Calculations on InSe2Y (R-3m) with DD-r2SCANH with spin-orbit coupling yield a minimum direct energy gap less the fundamental gap with the dielectric-dependent hybrid DD-r²SCANH of 0.97 eV. Calculations on CsGe4Li12Na3O16 (I4/m) with DD-r2SCANH with spin-orbit coupling yield a minimum direct energy gap less the fundamental gap with the dielectric-dependent hybrid DD-r²SCANH of 0.07 eV. With DD-r2SCANH with spin-orbit coupling, we obtain for Li3Cd2SbO6 (C2/m) a minimum direct energy gap less the fundamental gap with the dielectric-dependent hybrid DD-r²SCANH of 0.34 eV. With DD-r2SCANH, we obtain for BCa2HN2 (P2_1/m) a minimum direct energy gap less the fundamental gap with the dielectric-dependent hybrid DD-r²SCANH of 0.00 eV. Calculations on dysprosium oxide (Ia-3) with DD-r2SCANH (remark: 4f levels left out) yield a minimum direct energy gap less the fundamental gap with the dielectric-dependent hybrid DD-r²SCANH of 0.03 eV. Calculations on Cu3RbSe2 (P-3m1) with DD-r2SCANH with spin-orbit coupling yield a minimum direct energy gap less the fundamental gap with the dielectric-dependent hybrid DD-r²SCANH of 0.23 eV. With DD-r2SCANH with spin-orbit coupling, we obtain for Cs5PtRbTe2 (Amm2) a minimum direct energy gap less the fundamental gap with the dielectric-dependent hybrid DD-r²SCANH of 0.09 eV. Calculations on C3CaMg (P2_1/m) with DD-r2SCANH yield a minimum direct energy gap less the fundamental gap with the dielectric-dependent hybrid DD-r²SCANH of 0.05 eV. Calculations on La2W3O12 (C2/c) with DD-r2SCANH with spin-orbit coupling yield a minimum direct energy gap less the fundamental gap with the dielectric-dependent hybrid DD-r²SCANH of 0.08 eV. With DD-r2SCANH with spin-orbit coupling, we obtain for thallium tungstate (C2) a minimum direct energy gap less the fundamental gap with the dielectric-dependent hybrid DD-r²SCANH of 0.22 eV. With DD-r2SCANH with spin-orbit coupling, we obtain for Al3Ga5GeO14 (Cm) a minimum direct energy gap less the fundamental gap with the dielectric-dependent hybrid DD-r²SCANH of 0.06 eV. With DD-r2SCANH with spin-orbit coupling, we obtain for BeHg2S4Zn (I-4) a minimum direct energy gap less the fundamental gap with the dielectric-dependent hybrid DD-r²SCANH of 0.00 eV. With DD-r2SCANH with spin-orbit coupling, we obtain for CuNaTe (P6_3/mmc) a minimum direct energy gap less the fundamental gap with the dielectric-dependent hybrid DD-r²SCANH of 0.00 eV. With DD-r2SCANH with spin-orbit coupling, we obtain for MoO6W (Pmn2_1) a minimum direct energy gap less the fundamental gap with the dielectric-dependent hybrid DD-r²SCANH of 0.94 eV. With DD-r2SCANH with spin-orbit coupling, we obtain for HfMgN2 (R-3m) a minimum direct energy gap less the fundamental gap with the dielectric-dependent hybrid DD-r²SCANH of 1.21 eV. With DD-r2SCANH with spin-orbit coupling, we obtain for InLaS3 (Pnma) a minimum direct energy gap less the fundamental gap with the dielectric-dependent hybrid DD-r²SCANH of 0.00 eV.